SevenNet-0 (machine-learned potential) predicts that paramontroseite VO2(100) surface (13.9 Å thick) has a surface energy of 0.56 J/m². DFT (PBEsol) predicts that As1 Pd1 Rh1(100) surface [P4/nmm, tetragonal] (9.6 Å thick) has a surface energy of 1.47 J/m². r2SCAN meta-GGA predicts that the (10-10) surface of Sc6IrSb2 [P-62m] (19.8 Å film) has a surface energy of 1.00 J/m². r²SCAN+SOC gives the (11-20) surface of Ti4C3Bi [R-3m] (7.9 Å film) a surface energy of 2.24 J/m².